## B2Ir2Zn (I4/mmm)
r2SCAN meta-GGA results
electric field gradient Vzz at Ir: -9.58 ×10²¹ V/m²
η of the EFG at Ir: 0.00
Ir quadrupolar coupling constant CQ (absolute value): 189 MHz
highest zero-field quadrupole resonance frequency of the Ir nuclei: 94.5 MHz

## Co14NiPt (Amm2)
r²SCAN+SOC results
orbital moment of Ni for a-axis magnetisation: 0.029 μ_B
orbital moment of Pt for a-axis magnetisation: 0.090 μ_B
mL(Ni) with spins along the c direction: 0.029 μ_B
mL(Pt) with spins along the c direction: 0.093 μ_B

## a-ZrTiB (atomic ratio Zr:Ti:B = 63:15:22)
r2SCAN meta-GGA results
remark: a learned potential made the glass; the density missed its lab check
mean coordination by solid-angle shells: 11.697
mean bond length by solid-angle shells: 2.955 Å

## BiO4Ru (Pc)
r2SCAN meta-GGA results
rms vibrational amplitude of O in the a direction at 298 K: 0.096 Å
√⟨u_b²⟩ of O at 298 K: 0.095 Å
rms displacement of O along c at 298 K: 0.085 Å

## GeO6Te2 (P21/c), Al dopant on a Ge site (Al_{Ge}), in the growth that favours it most
r²SCAN with HSE06 band edges results
formation energy with the Fermi level at midgap: 0.33 eV

## alpha-lanthanum metaborate, native B interstitial (B_{i}), in the growth that favours it most
r²SCAN with HSE06 band edges results
remark: further charges may be stable
E_form at the VBM (q = +3): -6.60 eV

## calcium magnesium nitride (CaMg2N2) (P-3m1), O dopant on a N site (O_{N}), in the growth that favours it most
r²SCAN with HSE06 band edges results
formation energy with the Fermi level at midgap: 0.53 eV

## Al2IrNb (P4/mmm)
r2SCAN meta-GGA results
Ir quadrupolar coupling constant CQ (absolute value): 203 MHz
highest zero-field quadrupole resonance frequency of the Ir nuclei: 101 MHz

## IrPdTiZn (I-4m2)
r2SCAN meta-GGA results
Ir quadrupolar coupling constant CQ (absolute value): 123 MHz
highest zero-field quadrupole resonance frequency of the Ir nuclei: 61.7 MHz

## tetragonal scheelite BiVO4 (I41/a), V on Bi's site
DD-RSH-CAM results
trap level Et − Ev (2+/+): 0.18 eV

## SbS (P-3m1), electrons
r²SCAN+SOC results
remark: The undoped crystal's own electrons and holes change the coefficient by 10 μV/K or more up to 10¹⁹ per cm³ at 300 K, up to 10²⁰ at 600 K and up to 10²⁰ at 900 K, and the second set's often at heavier doping and lower temperature too. Those values hang on the gap, and on giving electrons and holes the same relaxation time. r2SCAN usually makes a gap too narrow. HSE06 gives these bands a gap of 0.05 eV
peak relaxation-time-normalized power factor at room temperature: 5.4 ×10¹⁰ W/(m K² s)
peak relaxation-time-normalized power factor at 600 K: 16 ×10¹⁰ W/(m K² s)
peak relaxation-time-normalized power factor at 900 K: 29 ×10¹⁰ W/(m K² s)

## C10H12CoNO7P (P-1)
r²SCAN+rVV10 results
mean Bader charge on nitrogen atoms: -1.31 e
mean Bader charge on hydrogen atoms: 0.22 e
mean Bader charge on cobalt atoms: 1.48 e
mean Bader charge on carbon atoms: 0.31 e
mean Bader charge on phosphorus atoms: 3.67 e
mean Bader charge on oxygen atoms: -1.36 e

## Ba5Zn4 (C2/m)
r2SCAN meta-GGA results
shortest Zn–Zn bond length: 2.52 Å
closest Ba–Zn contact distance: 3.38 Å

## Cu2GeNiO4 (Fmm2)
r2SCAN meta-GGA results
spin wave stiffness parameter Dsw: 53 meV Å²
micromagnetic exchange stiffness: 0.46 pJ/m

## Au2HfSc (P4/mmm)
r2SCAN meta-GGA results
electric field gradient Vzz at Au: -7.61 ×10²¹ V/m²
η of the EFG at Au: 0.97
Au quadrupolar coupling constant CQ (absolute value): 101 MHz
highest zero-field quadrupole resonance frequency of the Au nuclei: 57.7 MHz

## modified spinel magnesium orthosilicate, N dopant on an O site (N_{O}), site 8h at 0 0.01 0.26
r²SCAN with HSE06 band edges results
trap level Et − Ev (+/0): 1.39 eV
trap depth Ec − Et (+/0): 5.24 eV

## C26H26N2O3S (P1)
r²SCAN+rVV10 shifted to the HSE06 gap results
real refractive index (589 nm): 2.65

## Y4RuIn3 (P4/mmm)
r2SCAN meta-GGA results
N(EF): 0.43 per eV per atom
bare Sommerfeld coefficient: 8.08 mJ/(mol K²)

## Ni5PtZn6 (Cmmm)
r2SCAN meta-GGA results
electric field gradient Vzz at Pt: 12.6 ×10²¹ V/m²
η of the EFG at Pt: 0.18

## O7STe2 (Pmn21), Sn dopant on a Te site (Sn_{Te}), in the growth that favours it most
r²SCAN+rVV10 with HSE06 band edges results
remark: further charges may be stable; The perfect crystal gains by a distortion that a defect or a carrier set off in another calculation, so it is probably unstable at 0 K, and these numbers are for the undistorted form
E_form at the VBM (q = 0): 0.49 eV

## Ca4Pt (I41/amd)
r2SCAN meta-GGA results
electric field gradient Vzz at Pt: -15.7 ×10²¹ V/m²
η of the EFG at Pt: 0.00

## AuPdSr (C2/m), gold-197 Mössbauer spectra
r2SCAN meta-GGA results
ΔEQ(Au): 1.47 mm/s
electric field gradient Vzz at Au: 13.8 ×10²¹ V/m²
η of the EFG at Au: 0.06

## amorphous Zr53Ni47
r2SCAN meta-GGA results
remark: a learned potential made the glass; the density missed its lab check
mean coordination by solid-angle shells: 12.157
mean bond length by solid-angle shells: 2.891 Å

## AuLa2OP2 (C2/m)
HSE06+SOC results
intrinsic Seebeck coefficient along the direction of highest electrical conductivity at room temperature: -297 uV/K
thermoelectric power of the undoped crystal along its second-best conducting axis at 600 K: 150 uV/K

## monoclinic HfO2 (P21/c), Ba on Hf's site next to C on O's site
r2SCAN meta-GGA results
pairing energy for (Ba_{Hf}–C_{O})⁺ from Ba_{Hf}²⁻ + C_{O}³⁺ (isolated defects minus complex): 2.99 eV

## Ca2O8Pd3 (R-3m)
r2SCAN meta-GGA results
electron polaron effective mass: 2.3 m0
polaron effective mass mp* (holes): 8.7 m0

## rutile-type TiO2 (100) covered by Tl (0001)
r²SCAN+rVV10 results
remark: this method failed a lab check: a work of adhesion's change between two substrates
work of separation: 0.61 J m⁻²
effective work of adhesion min(W_sep, 2γ_metal): 0.61 J m⁻²
wetting angle θ: 72 deg

## Al2EuO8Si2 (P-3)
r²SCAN+U results
Curie temperature: 0.42 K
mean-field ordering temperature: 0.75 K
Weiss constant θ: 0.75 K
total magnon bandwidth W_mag: 0.083 meV

## InxAl1−xN (x = 0.3125)/AlxGa1−xN (x = 0.0625) heterojunction, coherently strained to (0001)-oriented In0.3125Al0.6875N
HSE06+SOC results
remark: this method failed a lab check: barrier for holes
valence band offset of In0.3125Al0.6875N with respect to Al0.0625Ga0.9375N: -0.240 eV

## silicon (Si), vacancy (V_{Si})
DD-RSH-CAM results
remark: In silicon the first supercell misses the pairing of the vacancy's bonds. The larger one starts from its structures, and may miss that too, so +1 can come out stable, which it isn't
trap level Et − Ev (0/-): 0.78 eV
trap depth Ec − Et (0/-): 0.31 eV

## As3AuSn2 (Cc), gold-197 Mössbauer spectra
r²SCAN+rVV10 results
ΔEQ(Au): 1.16 mm/s
electric field gradient Vzz at Au: 9.97 ×10²¹ V/m²
η of the EFG at Au: 0.77

## TaFeRuPt (Pmmm)
r²SCAN+SOC results
magnetocrystalline anisotropy constant: 0.99 MJ/m³
magnetic anisotropy energy (MAE): 0.36 meV per magnetic atom
μ₀H_K: 4.6 T
magnetic hardness parameter κ: 2.06
upper bound on (BH)_max: 59 kJ/m³